alpha-Rh2O3, +1% equibiaxial strain in (10-10) | MACE-MPA-0+D3(BJ) (machine-learned potential) | E(ε) − E(0) 1.966 meV atom⁻¹ | ⟨σ∥⟩ (tension positive) 2.905 GPa
Li3Ag (Fm-3m), +1.6% equibiaxial strain in (001) | BLYP | atomic volume 17.1 Å³/atom
K2TaNbO6 (P4mm), +1.6% equibiaxial strain in (001) | PBE | unit cell dimension a 4.076 Å | lattice parameter c 8.088 Å | crystallographic density Dx 5.538 g cm⁻³ | nearest-neighbor distance averaged over all atoms 2.145 Å | shortest center-to-vertex distance in the O coordination polyhedron 1.902 Å | longest O bond length in the first coordination shell 2.040 Å
Ga3AlO6 (Cm), -0.5% biaxial strain in the (010) plane | GFN1-xTB (tight binding) | atomic volume 11.0 Å³/atom
GaInO3 (R32), -1.5% uniaxial strain along [0001] | r2SCAN | electron band mass 0.21 mₑ
Zn2AsBr (P3m1) | LDA (remark: without LO-TO splitting) | highest optical phonon frequency at Γ 252 1/cm
AgCrZrS4 (P2/m) | PBEsol | mean distance between the zirconium site and the 6 closest atoms 2.530 Å
GeSn2 (P-3m1), at 4.5 GPa | PBE | unit cell dimension a 4.362 Å | lattice parameter c 10.72 Å | crystallographic density Dx 5.827 g cm⁻³ | nearest-neighbor distance averaged over all atoms 2.623 Å | shortest center-to-vertex distance in the Ge coordination polyhedron 2.610 Å | longest Ge bond length in the first coordination shell 2.648 Å
Li7TaO6 (R3), +1.5% uniaxial strain along [0001] | LDA (remark: doubtful) | electron band mass 2.23 mₑ
ScI3 (P-31m) | HSE06 | computed energy band gap 2.96 eV
SiGe (P-6m2), -0.8% strain applied along the [11-20] axis | PBE | lowest zone-center optical phonon frequency (negative if imaginary) 51.19 1/cm
Co4Al3Fe (P4/mmm), +1% biaxial strain in the (100) plane | PW91 | D(E) averaged from about 0.2 eV below to about 0.2 eV above EF 0.375 states/eV per atom | spin polarization near the Fermi level 50.09 % | largest local spin magnetic moment μ_spin 2.822 Bohr magnetons
HfV2MoN4 (P2/m) | SevenNet-l3i5 (machine-learned potential) | G_VRH 101.7 GPa | E_Hill 269.6 GPa | isotropic Poisson ratio (VRH) 0.326 | longitudinal sound velocity vl (polycrystalline) 6.613 km/s | transverse acoustic velocity vT in polycrystalline form 3.361 km/s | θD from the mean sound velocity 521.0 K
zinc-blende SnC (F-43m) | MS2 | atomic volume 16.0 Å³/atom
TaVC2 (P4/mmm) | PBE (remark: without LO-TO splitting) | highest optical phonon frequency at Γ 673 1/cm
V6AlSiC4 (P-6m2) | r2SCAN (remark: doubtful: it includes the strain energy of another functional's geometry) | formation energy per atom -0.62 eV/atom